Simulation summary

At the HSE06+D3(BJ) level, ZrTaSnS<sub>6</sub> (P3m1) shows a theoretical band gap of 0.0 eV.
According to r2SCAN, Ge<sub>6</sub>SiC (P3m1) (-1.5% biaxial strain in the (0001) plane) has a frequency of the lowest Γ-point optical mode (negative values denote imaginary frequencies) of 56.07 cm^-1.
At the r2SCAN level, Ti<sub>8</sub>Fe<sub>3</sub>Ni (P422) shows an E<sub>f</sub> of -0.1 eV atom⁻¹.
According to HSE06, WMoTaC<sub>3</sub> (P-6) has a frequency of the lowest Γ-point optical mode (negative values denote imaginary frequencies) of 156.3 cm^-1.